Computed values

rev-vdW-DF2 gives the reaction H2O* + Br* → HBr* + OH* on Si-terminated tetragonal MoSi2(112) (remark: not checked against measurements) a reaction energy with each species adsorbed separately of 0.36 eV.
CCSD(T)//ωB97X-D3(BJ) gives the gas-phase ion-pair formation e⁻ + RuHF2 → RuF2⁺ + H⁻ + e⁻ (remark: not checked against measurements) a thermochemical threshold at 0 K of 12.08 eV.
r²SCAN+rVV10 on r²SCAN geometries gives an extra La atom in hydrogenated amorphous silicon, with 10% H (charge +2, Fermi level at mid-gap, mean over cells' lowest sites) (remark: not checked against measurements; a learned potential made the glass; charge or spin leaves the guest in some cells; the glass settled further in some cells) a dissolution energy relative to bulk La of -1.50 eV and a solution energy referenced to the isolated La atom of -5.72 eV.
ωB97M-V//r²SCAN+rVV10 gives MnCp2 adsorbed on α-cristobalite SiO2(101) with 4.9 single silanols per nm² (coverage 0.61 per nm², intact) (remark: the same calculation in r2SCAN+rVV10 missed its lab check) an adsorption energy (negative if bound) of -0.89 eV.
CCSD(T)//ωB97X-D3(BJ) gives the gas-phase bond fission of AsO2(OH) yielding AsO(OH) + O (remark: not checked against measurements) a ΔE_diss(0 K) of 2.96 eV.
r²SCAN on r²SCAN+rVV10 geometries predicts that the reaction B-N + H2 → B-H + H-N of one molecule with one B-N bond in amorphous SiBCN with 8% H (modelled as Si28B24N54C8H10) (at one 1.44 Å bond picked for a low product, with the attacked B bonded to 2 N and 1 C, and the leaving N to 1 H and 2 B at angles of 104° and 114° to the bond) (remark: barely checked against measurements; the glass is a bond-switching model; this glass's gap and easiest reactions may be those of defects; probably about 0.2 eV too low, to judge by coupled cluster on molecules; a higher saddle may lie on the way) has a transition-state energy relative to the gas-phase molecule and pristine glass of 1.60 eV and an activation barrier ΔE‡ referenced to the molecule's most stable precursor state at the bond of 1.43 eV.
ωB97X-D3(BJ) predicts that gaseous BClBr2⁺ (doublet, cation of: dibromochloroborane) has a ZPE correction of 0.175 eV.
r²SCAN with a full core hole predicts that an O atom (neighbours Ga at 1.88 Å (which has 4 O), In at 2.12 Å (5 O), In at 2.18 Å (5 O); 2.89 Å from the defect) at an O vacancy (charge +2; the missing O was bonded to 3 In; nearest metals In at 2.3 Å, In at 2.4 Å, In at 3.0 Å, Ga at 3.5 Å and In at 3.6 Å) in InGaZnO4 in a low-density amorphous state at 5.53 g/cm³ (1 eV broadening, energy scale calibrated to ZnO's measured peak) (remark: such values missed their lab check; a learned potential made the glass; includes a lasting rearrangement of the glass) has a photon energy at which the O K-edge absorption cross section first reaches 0.25 Mb of 531.12 eV, an O K-edge XAS centroid (528–548 eV) of 538.19 eV, an O K-edge XANES peak energy (peak 1 of 2) of 533.0 eV and an energy of the 2nd of 2 maxima in the oxygen K-edge X-ray absorption spectrum of 538.4 eV.
B2GP-PLYP-D3(BJ)//ωB97X-D3(BJ) predicts that the gas-phase ion-pair formation e⁻ + WOCl4(OMe2) → WCl4(OMe2)⁺ + O⁻ + e⁻ (remark: not checked against measurements) has a thermochemical threshold at 0 K of 12.22 eV.
rev-vdW-DF2 predicts that H2_ads + Cl_ads -> HCl_ads + H_ads on CoSi2(111) (Si-terminated) (remark: this method missed its lab check) has an energy barrier measured from the isolated adsorbed reactants of 1.11 eV.
RPBE//rev-vdW-DF2 gives SiH3I adsorbed on Si-terminated TaSi2(10-12) (remark: the same calculation in rev-vdW-DF2 missed its lab check) an adsorption energy E_ads (negative = bound) of 0.29 eV and an E_form (ref. SiH4(g), HI(g), H2(g)) of -0.33 eV.
DD-RSH-CAM predicts that a Rh-for-In substitution in cubic In2O3 (on the 8a site with 6 O neighbours at a mean 2.18 Å) has a zero-phonon energy for hole capture at a centre of charge 0 of 1.99 eV, a Franck–Condon shift for hole capture at charge 0 of 0.73 eV, a mean phonon energy Eph for capture of a hole by the 0 charge state of 66 meV, a lower bound on the HR factor for hole capture at charge 0 of 11.0, a crossing-point barrier for nonradiative multiphonon hole capture by the center in charge state 0 of 0.55 eV and a luminescence band maximum for radiative capture of a hole by the defect with charge 0 of 1.26 eV.
r²SCAN-D4//ωB97X-D3(BJ) gives the gas-phase oxygen transfer Rh(acac) + N2O → RhO(acac) + N2 (acac: acetylacetonate) (remark: the same calculation in ωB97M-V missed its lab check on activation energies; a ground state's spin is unsure) a 298 K activation enthalpy for the triplet channel measured from the separated-reactant asymptote of -12.3 kJ/mol.
r²SCAN+rVV10 predicts that the reaction butanal → C4H7O* + H* (by C-H scission) on bare Pt(111) (1.07 nm² cell) (remark: its electronic state is in doubt) has a net Bader charge of the reacting C atom at the TS of 0.65 e and a net Bader charge of the reacting H atom at the TS of 0.00 e.
rev-vdW-DF2//r²SCAN+rVV10 predicts that the reaction Si-H* + HfCl4 → Si-HfCl3* + HCl (ligand exchange on a hydrogen-ended surface) on Si(100) (2×1) surface with two H per dimer, one on each dimer atom (1.18 nm² cell) (remark: not checked against measurements) has an activation barrier from the adsorbed state of 1.64 eV, an energy of the transition state above the separated reactants of 1.22 eV, a reverse activation energy from the adsorbed products of 0.21 eV and an overall energy barrier including desorption (largest rise from any state to a later one) of 1.77 eV.
PBE0-D3(BJ) gives the gas-phase reaction MnCp(C2H4)(CO)2 → MnCp(CO)2 + C2H4 (remark: this method missed its lab check; a ground state's spin is unsure) a bond dissociation enthalpy, ΔH_298 of 118.4 kJ/mol and a ΔS(298 K, 1 bar) for the reaction of 196 J/(mol K).
PW6B95-D3(BJ)//ωB97X-D3(BJ) predicts that the gas-phase reaction H2O + Si(OCH3)(OSiH3)3 → Si(OH)(OSiH3)3 + CH3OH (second reactant: a molecular model of a methoxy group; surface modeled: silica) (remark: not checked against measurements) has a ΔrH(298 K) of 4.7 kJ/mol.
TASK on r²SCAN geometries predicts that InGaZnO4:W (R3m) at a doping concentration of 7.7×10²⁰ cm⁻³ (6.25% of In replaced) (crystal with Ga and Zn in separate layers, periodic array of neutral dopants, at the undoped r2SCAN lattice, site symmetry 3m, no spin-orbit coupling) (remark: not checked against measurements; dopant states pin the Fermi level, so the carrier count is an estimate) has a Fermi energy referenced to the CBM (RBA, dopant-free host, same electron density) of 0.410 eV and a D(EF) for rigid bands of the pure host at matched electron density of 7.7e+20 per eV per cm³.
rev-vdW-DF2 gives Mo(CO)6 adsorbed on Si-terminated Mo3Si(110) (remark: this method missed its lab check on binding energies) a G_ads (harmonic), 10 Pa, 200 °C of 0.87 eV, a G_ads (harmonic), 10 Pa, 300 °C of 1.12 eV and a G_ads (harmonic), 10 Pa, 400 °C of 1.37 eV.
ωB97M-V//ωB97X-D3(BJ) predicts that gaseous PCl2(NEt2) (name: dichloro(diethylamino)phosphine) (remark: not checked against measurements; the ion is at best metastable) has an AIE of 8.44 eV.
DFT (PBEsol) gives amorphous Ru54Ta36N10 (melt-quenched) (remark: a learned potential made the glass) a typical nearest N–N distance of 2.86 Å, a typical interatomic distance from nitrogen to the closest tantalum of 2.07 Å, a typical interatomic distance from nitrogen to the closest ruthenium of 2.13 Å, a typical nearest Ta–Ta distance of 2.96 Å, a typical interatomic distance from tantalum to the closest ruthenium of 2.55 Å and a typical nearest Ru–Ru distance of 2.58 Å.
ωB97M-V/C-PCM//B3LYP-D4 gives the aqueous oxidation of the Si-H bond of Si-H at a corner of a ten-atom cage cut from silicon and capped with H, as on a (111) face (a cluster model of silicon) by H2O2 (3 further explicit waters, etchant at 1 mol/L, multistep oxidation) (remark: this method missed its lab check) a complexation free energy at 25 °C (reactant complex minus separated reactants) of 36.8 kJ/mol, a free energy of the adduct intermediate relative to the isolated reactants at 25 °C of 117.0 kJ/mol, a free energy of the second transition state (formation of the H-O bond with cleavage of the Si-H and O-O bonds) with respect to the isolated reactants at 25 °C of 150.4 kJ/mol and a G(product complex) − G(separated reactants) at 25 °C of -378.0 kJ/mol.
hybrid DFT (HSE06) predicts that a Mg-for-Hf substitution in m-HfO2 (charge -1, spin 1/2, about C1 symmetry, nucleus: O with 2 Hf at 2.16 to 2.23 Å and 1 Mg at 2.17 Å, with the most spin) (remark: this charge is never the stable one) has an a_iso(¹⁷O) of -44.4 MHz, a ¹⁷O anisotropic HFCC A_aniso (A∥ = A_iso + 2A_aniso) of -127 MHz, a quadrupolar coupling constant χ of oxygen-17 of -15.0 MHz, a quadrupolar asymmetry parameter ηQ of 0.08, a N↑ − N↓ in the atom's Voronoi cell of 0.868 electrons and a s contribution to the site's PAW-sphere spin magnetisation of 0.012 electrons.
r²SCAN+rVV10 gives a 5-atom Ru cluster on bare WC(0001), ending in W (unreacted with the surface) (remark: this method missed its lab check) an energy of the heaped or upright form less the flat-lying form of 2.70 eV.
ωB97M-V//r²SCAN+rVV10 predicts that a full inhibitor layer of 1,2,4-triazole (bound by triazole + OH* → C2H2N3* + H2O) on a-Al2O3 with an OH site density of 7.2 sites/nm² (1.11 nm² cell, 2.7 molecules per nm²) (remark: r2SCAN+rVV10 missed its lab check on layers' densities and losses; another form might fill its gaps; one patch of a glass that a learned potential made; sensitive to the site; some protons have moved; the slab has a lower form) has a mean per-molecule reaction energy (ΔE) of -0.52 eV and a reaction energy for returning the most weakly bound molecule to the layer of -0.38 eV.
DFT (PBEsol) gives a foreign Sn atom on the (111) crystal face of Cu in Fm-3m (unreconstructed, with the A step (close-packed, with a square microfacet), on the vicinal (557) surface with terraces 12.4 Å wide, one Sn per 7.6 Å of step, with Sn in place of a top-layer Cu atom in the terrace's middle) (remark: converged only to about 0.04 eV) a ΔΦ relative to the clean surface of -0.05 eV.
DFT (r2SCAN) gives V_Ga–3H near the a-Al2O3/a-InGaZnO4 interface (0.4 Å into the amorphous InGaZnO4 from interface 1) (remark: one site in one model; shallow levels aren't counted; includes a wider rearrangement of the stack) an equilibrium charge state for EF = E_VBM of a-InGaZnO4 of 4 e and a charge state of lowest formation energy at the conduction band minimum of amorphous InGaZnO4 of 0.00 e.
ωB97M-V//ωB97X-D3(BJ) predicts that gaseous MoCl2(CO)3⁺ (doublet, cation of: tricarbonyldichloromolybdenum) has an Eel(quartet) − Eel(doublet) of 0.37 eV.
HSE06 on r²SCAN geometries gives a Zn atom (bonded to 5 O; 2.22 Å from the defect) at interstitial H (charge -1; as a hydroxyl; nearest metals Ga at 2.2 Å, Zn at 2.2 Å, Ga at 2.5 Å, Zn at 2.6 Å and In at 3.1 Å) in amorphous In-Ga-Zn oxide (In:Ga:Zn = 4:2:3) (remark: such values missed their lab check; a learned potential made the glass; metals trap two of the electrons, and in HSE06 such forms are almost never as stable as charge +1; includes a lasting rearrangement of the glass) a C_Q(⁶⁷Zn) of 26.8 MHz.
r²SCAN-D4//ωB97X-D3(BJ) predicts that dissociative electron attachment to gas-phase SiF3(NCO) yielding SiF2(NCO)⁻ + F (remark: not checked against measurements) has a thermochemical threshold at 0 K of 4.50 eV.
PBE0-D3(BJ)/SMD//B3LYP-D4 predicts that the oxidative attack of aqueous HO2⁻ on the Ge–Si bond of the GeH2(SiH3)–SiH3 cluster model of SiGe (3 further explicit waters, etchant at 1 mol/L, multistep oxidation) (remark: this method missed its lab check; ωB97M-V's barriers for Ge and SiGe are far above those from measured etch rates) has a ΔG‡ at 25 °C (maximum rise in G from the reactants or any prior minimum) of 37.2 kJ/mol and a common logarithm of the transition-state theory (TST) rate per bond per second in 1 molar etchant at 25 °C of 6.3.
scalar-relativistic MP2 predicts that an isolated pair of neutral In and Ir atoms (lowest electronic state found, classical scattering by the repulsive part of the potential, by centre-of-mass energy) (remark: not checked against measurements) has a momentum-transfer cross section at 100 eV of 5.52 Å² and a momentum-transfer cross section at 300 eV of 3.65 Å².